PbTl3RbS3 (space group P2_1/m, No. 11) | r2SCAN+rVV10 | net magnetic moment 0.0 μB per atom
Cs2CdGeTe4 (space group I-42m) | HSE06 | computed least direct gap 1.93 eV